Computed values

compound	symmetry	functional	energy at which direct absorption first reaches 1 per micrometre [eV]	computed onset–gap separation (E_onset − E_gap) [eV]	energy at which direct absorption first reaches 10 per micrometre [eV]	direct absorption coefficient at 589 nm [per μm]	photovoltaic efficiency limit of a 0.5 μm film from direct optical transitions [%]
Li4HI5	Cm	r2SCAN+rVV10 shifted to the HSE06 gap	4.13	0.13	4.38	0.00	0.0
Cs2NiO2	I4/mmm	r2SCAN+U+rVV10 shifted to the HSE06 gap	4.21	0.03	4.26	0.00	0.0
HfNi2GeO6	R3	r2SCAN+U shifted to the HSE06 gap	5.13	0.07	5.32	0.00	0.0
ZrPbF6	Cmme	r2SCAN shifted to the HSE06 gap	6.84	0.27	7.00	0.00	0.0
tetragonal LaOCl	-	r2SCAN shifted to the HSE06 gap	6.46	0.76	6.73	0.00	0.0
Y4SrSi3O13	P63	r2SCAN shifted to the HSE06 gap	6.99	0.49	7.37	0.00	0.0
HfO2	Pbcn	r2SCAN shifted to the HSE06 gap	6.38	0.46	6.73	0.00	0.0
LiIn2PuBr6	R-3	r2SCAN+rVV10 shifted to the HSE06 gap	3.19	0.29	5.17	0.00	1.3
Bi2LaK3S6	C2/m	r2SCAN+rVV10 shifted to the HSE06 gap	3.38	0.36	3.45	0.00	1.8
C12H16Br2N2Na2O7S2	C2	r2SCAN+rVV10 shifted to the HSE06 gap	4.61	0.06	5.51	0.00	0.0
CoN4H10S2O8	P-1	r2SCAN+U+rVV10 shifted to the HSE06 gap	5.83	0.81	5.96	0.00	0.0
FeCdAgF6	P42nm	r2SCAN+U shifted to the HSE06 gap	3.30	0.03	3.34	0.00	2.0
C13H10F2N2O3	P-1	r2SCAN+rVV10 shifted to the HSE06 gap	4.37	0.05	4.94	0.00	0.0
PbB2O3F2	P31m	r2SCAN shifted to the HSE06 gap + SOC	6.24	0.17	6.26	0.00	0.0
Mo2GaLiO8	P-1	r2SCAN shifted to the HSE06 gap	5.09	0.06	5.32	0.00	0.0
MgCO3	Pnma	r2SCAN shifted to the HSE06 gap	7.58	0.84	8.35	0.00	0.0